Compound	Space group	Method	Energy of formation [eV per atom]
Ag2O4Ru	Pnma	r2SCAN meta-GGA	-0.62